Calculated properties

r²SCAN-D4/SMD//B3LYP-D4 predicts that the aqueous cleavage of the In-As bond of InCl2(H2O)-AsH2 (a cluster model of InAs) by OH⁻ (3 further explicit waters, etchant at 1 mol/L, hydrolysis) (remark: this method missed its lab check; the change with temperature is unreliable; the metal has fewer neighbors than in many solids, so may react far more easily than its film; the metal may hold too few waters; ωB97M-V's barriers on metals are below measured ones) has a lg(k/s⁻¹) per bond from Eyring theory at 80 °C and c(etchant) = 1 mol/L of -2.0. r²SCAN+rVV10 predicts that oxygen vacancy near the interface of silicon (001) with SiO2 (5.9 Å into the amorphous SiO2 from interface 1, total charge 0, reaction: Si-Si + HF → Si-F + H-Si) (remark: one path at one site in one model; not checked against measurements) has an IS energy referenced to the separated reactants, neutral site and gas-phase HF of 0.49 eV, a relative energy of the transition state (zero: separated neutral site and HF gas molecule) of 1.15 eV and a FS energy referenced to the separated reactants, neutral site and gas-phase HF of -1.44 eV. optB88-vdW//r²SCAN+rVV10 predicts that the reaction O-H* + Ru(dmbd)(CO)3 → O-Ru(CO)3(dmbd·H)* (Ru(dmbd)(CO)3 = tricarbonyl(2,3-dimethylbutadiene)ruthenium) at a full inhibitor layer of (dimethylamino)trimethylsilane (bound by SiMe3(NMe2) + H* → SiC3H9* + C2H7N; 0.7 per nm²) on methylated amorphous SiO2 (a model of SiOCH), with 2.8 Si-CH3 and 1.4 OH per nm² (1.45 nm² cell) (remark: not checked against measurements; one patch of a glass that a learned potential made; the slab may have a lower form) has a reaction energy with the products still adsorbed, referenced to the separated reactants of -0.11 eV. a collision-limit estimate on ωB97M-V//PBE0-D3(BJ) predicts that the gas-phase reaction BMe2(dmae) → BMe2 + dmae (dmae: 2-dimethylaminoethoxo) (remark: not checked against measurements) has an upper-limit estimate of log10(k_∞ / s⁻¹) at T = 200 °C of -42.5, an upper-limit estimate of log10(k_∞ / s⁻¹) at T = 300 °C of -31.2 and an upper-limit estimate of log10(k_∞ / s⁻¹) at T = 400 °C of -23.4. r²SCAN+rVV10 gives the reaction Si-N + NH3 → Si-NH2 + H-N of one molecule with one Si-N bond in amorphous Si28B24N54C8H10 cell representing SiBCN with 8 at.% H (local geometry of one site picked for low-energy transition and final states: 1.84 Å bond from the attacked Si (4 N ligands) to the leaving N (bound to 3 Si, angles to the bond 108° and 129°)) (remark: this method missed its lab check on reaction energies; the glass is a bond-switching model; this glass's gap and easiest reactions may be those of defects) a free energy change of the reaction at 25 °C with every gaseous species at 1 bar of -1.13 eV, a free energy change of the reaction at 400 °C with every gaseous species at 1 bar of -0.50 eV and a free energy change of the reaction at 900 °C with every gaseous species at 1 bar of 0.30 eV. DFT-r2SCAN gives Cu_{i} migration in zinc-blende SiC (path: the lowest for long-range travel, charge +1) (remark: not checked against measurements) an E_m of 1.70 eV, a pressure derivative of the migration barrier, dE_m/dP of 1.9 Å³, a biaxial strain sensitivity of the activation energy for migration, (001) plane, tension positive of -36 meV/%, a minimum strain derivative of the migration barrier over orientations, uniaxial stress along [110] (tensile strain positive) of -52 meV/% and a (∂E_m/∂ε)_max over orientations, uniaxial stress along [110], tension positive of 13 meV/%. r²SCAN+rVV10 predicts that BH3 on Ru(0001)-(1×1)-H with H in fcc hollow sites (molecular adsorption, coverage 0.99 nm⁻²) (remark: a bond of the surface opens) has an E_def(surface) of 0.93 eV, a molecular deformation energy on adsorption of 2.44 eV, an interaction energy of the strained adsorbate and surface in the distortion/interaction analysis of -5.03 eV, an adsorption energy contribution from nonlocal vdW correlation of -0.21 eV, a ΔZPE_ads of 0.11 eV and a top harmonic vibrational wavenumber of the adsorbate of 2442 cm-1. HSE06 ΔSCF on r²SCAN geometries gives an O atom (neighbours In at 2.06 Å (which has 5 O), In at 2.17 Å (5 O), In at 2.23 Å (5 O), In at 2.45 Å (6 O)) in amorphous In2O3 (no defects, quench #2) (remark: not checked against measurements; a learned potential made the glass) a core-electron binding energy shift ΔCEBE of O 1s from the O mean in the defect-free film of 0.22 eV. ωB97M-V/SMD//B3LYP-D4 predicts that aqueous-phase Si-C bond scission by acidic hydrolysis (H3O⁺) in the SiF3-CH2SiH3 cluster model of SiC or SiCO (3 additional explicit H₂O, etchant at 1 mol L⁻¹, associative reaction path) (remark: this method missed its lab check; probably too high, as the hydronium must stay beside the bond) has a Gibbs free energy barrier at 25 °C (largest rise from the reactants or any preceding minimum) of 182.1 kJ/mol, a lg(k/s⁻¹) per bond from Eyring theory at 25 °C and c(etchant) = 1 mol/L of -19.1 and a log k_2 (Eyring, per bond, k_2 in M⁻¹ s⁻¹, 25 °C, infinite dilution) of -19.1. DFT-PBEsol gives hydrogen in an interstitial position (H_{i}) in 2H-MoS2 (2H polytype, at the measured lattice, charge 0, Cs symmetry, local vibrational mode: the 3rd highest of 3, a bend or wag of H across its bond to S) an ω_harm of 435 cm-1. DFT-r2SCAN predicts that C on N's site next to P on Si's site in beta-Si3N4 (P63/m) (charge 0, C1 symmetry, local vibrational mode: the 2nd highest of 2, mostly of atoms other than the defect's P and C, in a phonon gap) (remark: its lab check passed, but had no case like this) has a ν_harm(¹⁵N) − ν_harm(¹⁴N) for substitution of one N at a distance of 1.69 Å from the defect P of -15.2 cm-1. DFT-r2SCAN gives interfacial Sn in the Mo(110)/Ti-TiN(111) coincidence interface (Ti-terminated TiN) (interfacial solute density of one atom per 0.98 nm², 14:13 surface cells in coincidence at 0.8°, TiN side strained by 0.2% and -2.7%) (remark: not checked against measurements; an idealized interface, with no sites tried inside the TiN) a solute free-surface segregation energy, TiN fracture surface vs bulk Mo substitutional site (negative if favourable) of -1.61 eV. DFT-r2SCAN predicts that As migration by the vacancy mechanism in rock-salt TiN (Fm-3m) (path: the lowest for long-range travel, on N's site, paired with a vacancy of N) (remark: not checked against measurements) has an E_m of 3.55 eV. transition-state theory on HSE06-D3(BJ)//r²SCAN+rVV10 predicts that the reaction Si3H8(g) → Si2H5* + SiH3* (dissociative adsorption; Si2H5 goes to the Si atom and SiH3 to the Ge atom) at neighbouring atoms of two dimers in one row (bare Si and bare Ge) on otherwise H-terminated Si(001)-(2×1) (periodic surface cell, 2.36 nm²) (remark: r2SCAN+rVV10 missed its lab check on barriers; a lower path may exist) has a common logarithm of the barrier-crossing frequency per free site, in s⁻¹, from the gas at 1 Torr and 400 °C of 3.6, a common logarithm of the barrier-crossing frequency per free site, in s⁻¹, from the gas at 1 Torr and 600 °C of 2.9, a common logarithm of the barrier-crossing frequency per free site, in s⁻¹, from the gas at 1 Torr and 800 °C of 2.5, a common logarithm of the barrier-crossing frequency per free site, in s⁻¹, from the gas at 1 Torr and 1000 °C of 2.3, a log10[k(400 °C)/s⁻¹], starting from the adsorbed state of 9.2 and a log10[k(600 °C)/s⁻¹], starting from the adsorbed state of 9.8. PBE0-D3(BJ) gives gaseous cod (cod: 1,5-cyclooctadiene) a minimum C-H distance of 1.090 Å, a longest C–H bond distance of 1.10 Å, a smallest C-C internuclear separation of 1.330 Å and an upper end of the C-C bond length range of 1.53 Å. transition-state theory on rev-vdW-DF2//r²SCAN+rVV10 (no better than guessing on published processes) gives the initial uptake of (1-ethyl-1,4-cyclohexadiene)(ethylbenzene)ruthenium after the inhibitor aniline (100 Pa; a full layer wherever it stays) on bare TiN(100) versus amorphous SiO2 with 4.1 OH per nm² (precursor pressure of 10 Pa) (remark: this method missed its lab check on sticking probabilities; first steps on ideal surfaces, not a film's selectivity; one patch of a glass that a learned potential made; the limits are for a further step that takes 1 s or no time; the reference surface relaxed to a lower form; the slab has a lower form; this approach missed its lab check on selectivity; uptake on SiO2 is rough; uptake on TiN(100) is rough) a lower end of the estimated range of log10 of the TiN(100) versus SiO2 uptake-rate ratio at 150 °C of -73.9, a lower end of the estimated range of log10 of the TiN(100) versus SiO2 uptake-rate ratio at 250 °C of -59.7, a lower end of the estimated range of log10 of the TiN(100) versus SiO2 uptake-rate ratio at 350 °C of -50.0, an upper limit of log10 of the uptake rate on TiN(100) over that on SiO2 at 150 °C of -67.7, an upper limit of log10 of the uptake rate on TiN(100) over that on SiO2 at 250 °C of -51.9 and an upper limit of log10 of the uptake rate on TiN(100) over that on SiO2 at 350 °C of -42.8. HSE06 on r²SCAN geometries predicts that an O atom (bonded to 2 Ga and 1 Zn; to 2 In, 1 Ga and 1 Zn without the defect; 3.60 Å from the defect) at an O vacancy holding one H (charge -1; as H on metal; the missing O was bonded to 2 In and 1 Ga; nearest metals In at 1.9 Å, Ga at 2.1 Å, In at 2.3 Å, Zn at 2.7 Å and Zn at 3.2 Å) in amorphous In-Ga-Zn oxide (In:Ga:Zn = 2:1:1) (remark: such values missed their lab check; a learned potential made the glass; it may ionize in a larger cell; metals trap two of the electrons, and in HSE06 such forms are almost never as stable as charge +1; the sign means little, as η is near 1) has a C_Q(¹⁷O) of 4.06 MHz. PBEsol Born charges predicts that the cell's unreacted Si-H bonds (9, held in place) around the step GeH3* → GeH* + H2(g) (at two bonded surface atoms (Ge-GeH3 and Ge-H)) on Si(110) covered with hydrogen except at the reacting site (supercell cross-section 1.3 nm²) (remark: not checked against measurements; the product may have lower forms; rough, from few k-points) has a combined infrared band strength of their stretches following the step, for polarisation normal to the surface of 46 km/mol. r²SCAN+rVV10 predicts that an inhibitor layer of (dimethylamino)trimethylsilane (bound by SiMe3(NMe2) + H* → SiC3H9* + C2H7N) on amorphous MoO3 with 4.1 OH/nm² (model of the native oxide on Mo) (in-plane cell area 1.46 nm², areal density of 0.7 molecules/nm²) (remark: one patch of a glass that a learned potential made) has a vdW surface coverage fraction of 0.20, a widest opening diameter of 8.4 Å and a mean molecular height above the surface, measured to the topmost atom of 2.8 Å. ωB97M(2) with measured sublimation enthalpies and rev-vdW-DF2's formation energy of the solid predicts that the reaction TiF4(g) + 2 Si2H6(g) → TiSi2(s) + 2 SiF2(g) + 6 H2(g), per TiF4 consumed (remark: the same calculation in ωB97M-V missed its lab check) has an enthalpy change of the reaction at 298 K of 0.44 eV. r²SCAN+rVV10 predicts that the reaction Al-N + HF → Al-F + H-N of one molecule with one Al-N bond in a-AlN (a single bond of length 2.04 Å selected for low TS energy, target Al bound to 4 N, departing N bound to 4 Al at 87°, 114° and 116° from the bond) (remark: this method missed its lab check on reaction energies; a learned potential made the glass; the search is unsure in glasses with a metal; the molecule falls apart with no barrier) has a net reaction energy E_rxn (reference: molecule in vacuum and empty glass matrix, negative values favorable) of -1.83 eV. HSE06 on r²SCAN geometries gives an O atom (bonded to 4 In; 2.88 Å from the defect) at an O vacancy (charge 0; the missing O was bonded to 2 In and 1 Zn; nearest metals In at 1.7 Å, In at 1.9 Å, Zn at 2.1 Å, In at 3.4 Å and In at 3.5 Å) in amorphous In-Ga-Zn oxide (In:Ga:Zn = 10:1:1) (remark: such values missed their lab check; a learned potential made the glass; it may ionize in a larger cell) a C_Q(¹⁷O) of -0.98 MHz. HSE06-D3(BJ)//r²SCAN+rVV10 gives the reaction O-H* + Hf(NMe2)4 → O-Hf(NMe2)3* + HNMe2 (Hf(NMe2)4 = tetrakis(dimethylamido)hafnium) at a full inhibitor layer of hexamethyldisilazane (bound by SiMe3(NHSiMe3) + H* → SiC3H9* + SiC3H11N; 2.5 per nm²), less one molecule per cell, on a-HfO2 slab with 6.7 surface OH per nm² (simulation cell cross-section 1.19 nm²) (remark: not checked against measurements; one patch of a glass that a learned potential made) a reaction energy with the products still adsorbed, referenced to the separated reactants of -1.59 eV. DFT (LDA) predicts that the perovskite polymorph of BaTiO3 ((001) film clamped to the lattice of SrMoO3, space group Cm, pseudocubic axes a ≤ b) (remark: the same calculation in r2SCAN+rVV10 missed its lab check; the cell is polar, so this may be a frozen ferroelectric's response; r2SCAN+rVV10 missed a lab check of how strain shifts anatase's soft mode) has a soft-mode frequency along the a axis of 72 cm-1, a soft-mode wavenumber along b of 72 cm-1, a soft-mode frequency ω_s in the c direction of 83 cm-1, a soft-mode fraction of the ionic dielectric constant along a of 0.58, a soft-mode dielectric strength normalised to the sum over all polar phonons (E ∥ b) of 0.58 and a Δε_soft/ε_ion along c of 0.12.